Computed values

trigonal ZrHf4S5Se5 (P3m1) / rVV10 / E_f: -1.49 eV/atom
orthorhombic Al6Ag6Ti (Immm) / PET-OMat-S (machine-learned potential) (remark: without LO-TO splitting) / maximum zone-center phonon frequency (no LO-TO splitting): 312 cm^-1
rhombohedral TiWCSi (R3m) / PET-MAD-S 1.6 (machine-learned potential) / lowest optical phonon frequency at Γ (imaginary shown as negative): 177.8 cm^-1
tetragonal GaAuTe2 (I-42d) / MS0 / volume per atom: 29.3 Å^3/atom
W2Ru5Co (Amm2) / r2SCAN / volume per atom: 13.6 Å^3/atom
triclinic C6H14AgN4O12 (P-1), under biaxial strain of +2% in the (001) plane / r2SCAN+D3(BJ) / volume per atom: 9.3 Å^3/atom
PbHg4S3Se2 (C2/m) / PET-OMAD-S (machine-learned potential) (remark: without LO-TO splitting) / maximum zone-center phonon frequency (no LO-TO splitting): 216 cm^-1
monoclinic Zn7MgO8 (Cm), (100)-plane biaxial strain: +1.6%, cell clamped out of plane / r2SCAN / electron effective mass m*: 0.21 m_0
tetragonal Ru4W4Ta (I4/mmm) / HISS / calculated energy band gap: 0.00 eV
orthorhombic NiCoPdV (Pmmm) / MACE-MPA-0 (machine-learned potential) / volume per atom: 12.4 Å^3/atom
triclinic Cu2B2S3Se (P1) / PBEsol+D3(BJ) (remark: doubtful: it includes the strain energy of another functional's geometry) / total energy with respect to the C2 configuration with 50% unlike-atom pairs: 3.130 meV per atom
CsK2MnSe4 (I-42m), spins parallel / AM05 / net magnetization: 0.25 μB/atom
hexagonal Cr6ZrGe6 (P6/mmm) / PET-OMat-S (machine-learned potential) / stiffness matrix element C44: 103.3 GPa / Hill-averaged Poisson ratio: 0.235 / longitudinal sound speed in the polycrystalline material: 6.220 km/s / vt (polycrystal): 3.660 km/s / Debye temperature from elastic constants: 500.3 K
rhombohedral La2AsBi (R-3m) / SG4 / DOS within ~0.4 eV of EF: 0.236 states/eV per atom
Sr2BiSbO4BrCl (Pm), at 8 GPa / WC / volume per atom: 18.9 Å^3/atom
rhombohedral CrW3ZrN5 (R3m) / r2SCAN / net magnetization: 0.29 μB/atom
monoclinic Ga2Te2S3 (C2/m) / MACE-MPA-0+D3(BJ) (machine-learned potential) / E_f: -0.36 eV/atom
NaYIn2Br6 (R3) / WC / hole eff. mass (directional harmonic avg.): 5.070 m_0
Hf4Nb4Mo (I4/mmm) / r2SCAN / lattice parameter a: 10.21 Å / lattice constant c: 3.346 Å / mass per unit volume: 11.24 g/cm^3 / mean nearest-neighbor separation: 2.807 Å / smallest first-neighbour distance of molybdenum: 2.818 Å / distance from molybdenum to the furthest atom in its first coordination sphere: 2.818 Å
monoclinic InZnSr (C2/m) / PBEsol / mass per unit volume: 5.775 g/cm^3 / mean nearest-neighbor separation: 2.915 Å / lattice parameter a: 11.23 Å / b-axis length: 4.765 Å / lattice constant c: 7.793 Å / β (conventional cell): 132.4 deg
Mg3TeSe2 (Immm), +2% biaxial strain in the (010) plane / PBEsol / electron effective mass m*: 0.26 m_0
trigonal In4B2P5Sb (P3m1) / AM05 (remark: doubtful) / DOS within ~0.4 eV of EF: 0.133 states/eV per atom
ZnGeP2 (Fdd2) / PBEsol / median of the energy distribution of optical transitions: 3.889 eV
cubic zirconia / MACE-MPA-0 (machine-learned potential) / E_f: -3.45 eV/atom [measured: ZrO2 (phase not stated): formation enthalpy -3.76 eV/atom]